DFT results

PBEsol interface lineup with HSE06 bulk band edges including spin-orbit coupling predicts that type-B NiSi2 on silicon doped at 3 × 10²⁰ cm⁻³ with phosphorus occupying 1/3 of the sites in plane 0 has an electron barrier Φ_e of 0.533 eV.